We ran rev-vdW-DF2//r²SCAN+rVV10 on the reaction [C2H3O2]* + Mo(PhEt)2 → [C2H3O2]Mo(PhEt)* + PhEt (Mo(PhEt)2 = bis(ethylbenzene)molybdenum) at a full inhibitor layer of acetic acid (bound by AcOH + OH* → C2H3O2* + H2O; 3.4 per nm²) on amorphous SiO2 with 4.1 OH/nm² (1.45 nm² of surface per supercell) (remark: not checked against measurements; one patch of a glass that a learned potential made; the separated products may be too high; the slab has a lower form) and found that its reaction energy from the separated reactants to the separated products is 1.01 eV.
When a freestanding [100]-oriented nanowire, 0.47 nm in diameter, of ruthenium silicide (RuSi) [#221] (4 atoms per unit cell, composition Ru2Si2) is calculated with RPBE on rescaled r²SCAN geometries, the g(EF), electronic density of states per atom at the Fermi level is 1.28 states/(eV atom).
We ran optB88-vdW//r²SCAN+rVV10 on the reaction O-[C5H13O2Si]* + Hf(OtBu)4 → O-Hf(OtBu)3* + [C5H13O2Si]OtBu* (Hf(OtBu)4 = tetrakis(tert-butoxo)hafnium) at a full inhibitor layer of trimethoxy(propyl)silane (bound by Si(nPr)(OMe)3 + H* → SiC5H13O2* + CH4O; 2.5 per nm²) on amorphous HfO2 with 6.7 OH/nm² (1.19 nm² of surface per supercell) (remark: not checked against measurements; a higher saddle may lie on the way; an unconfirmed saddle; one patch of a glass that a learned potential made) and found that its transition-state level, with the zero of energy at the separated reactants is 1.90 eV.
When (Be, Ge)-codoped w-AlN with Be on 12.5% and Ge on 12.5% of cation sites (σ = 0, single SQS configuration, Al36Be6Ge6N48) is calculated with hybrid DFT (HSE06) (remark: the same calculation in r2SCAN+rVV10 missed its lab check), the electromechanical coupling factor kt² is 4.8 %.
When the reaction GeCl2(g) → GeCl2* (addition to dangling bonds; the Ge atom bridges the two sites) at two neighbouring atoms of a step's edge (bare Si and bare Si) on Si(001)-(2×1) with SB steps lacking rebonded edge atoms and H passivation away from the reaction site (slab model with a 4.73 nm² lateral cell) is calculated with HSE06-D3(BJ)//r²SCAN+rVV10 (remark: not checked against measurements; one of the step's bonds has already formed), the E_ads before reaction (negative = bound) is -1.51 eV.
We ran DD-PBE0 on r²SCAN geometries on an extra Be atom in amorphous Al2O3 (Fermi level at mid-gap) (remark: not checked against measurements; a learned potential made the glass) and found that its most stable charge state is 2 e.
When an O atom (bonded to 1 In, 1 Ga and 2 Zn; 3.70 Å from the defect) at an O vacancy holding one H (charge -1; as H on metal; the missing O was bonded to 1 In, 1 Ga and 1 Zn; nearest metals Ga at 1.4 Å, In at 1.7 Å, Zn at 2.2 Å, Zn at 3.3 Å and In at 3.5 Å) in non-crystalline InGaZnO4 is calculated with HSE06 on r²SCAN geometries (remark: such values missed their lab check; a learned potential made the glass; metals trap two of the electrons, and in HSE06 such forms are almost never as stable as charge +1), the ¹⁷O quadrupole coupling C_Q (eQV_zz/h) is -2.42 MHz.
When an O atom (bonded to 2 Ga and 2 Zn; to 2 Ga and 1 Zn without the defect; 2.60 Å from the defect) at interstitial H (charge -1; as H on metal; nearest metals Zn at 1.6 Å, Zn at 1.9 Å, Ga at 2.2 Å, Ga at 3.0 Å and Ga at 3.1 Å) in amorphous Ga-Zn oxide (Ga:Zn = 1:1) is calculated with LAK on r²SCAN geometries (remark: such values missed their lab check; a learned potential made the glass; usually not the lowest form at this charge), the ¹⁷O quadrupole coupling C_Q (eQV_zz/h) is 2.82 MHz.